First-principles data

Calculations on the reaction O-H* + Mo(NtBu)2(NMe2)2 → O-Mo(NtBu)2(NMe2)* + HNMe2 (Mo(NtBu)2(NMe2)2 = bis(tert-butylimido)bis(dimethylamido)molybdenum) at a full inhibitor layer of bis(dimethylamino)dimethylsilane (bound by SiMe2(NMe2)2 + H* → SiC4H12N* + C2H7N; 2.1 per nm²), less one molecule per cell, on a-SiO2 with an OH site density of 4.1 sites/nm² (A = 1.45 nm², P = 10 Pa) with transition-state theory on r2SCAN+rVV10 (remark: not checked against measurements; from a constrained structure, not a true saddle; one patch of a glass that a learned potential made; the reference layer relaxed to a lower form; the slab has a lower form; with estimated vibrations) yield an Arrhenius activation energy at 250 °C, relative to the adsorbed state of 0.35 eV, a log10 of the prefactor of the reaction from the adsorbed state in s⁻¹ at 250 °C of 7.8, a log10(k/s⁻¹) from the adsorbed state at 250 °C of 4.4, a log10 of the rate constant of the reverse reaction in s⁻¹ at 250 °C of 4.8 and a log10 of the reaction probability at 250 °C of -7.8.